compound & symmetry & case & method & vacuum work function [eV] \\
\hline
CaCuP & P63/mmc & (10-11) surface, ending in Ca over Cu & r²SCAN & 2.64 \\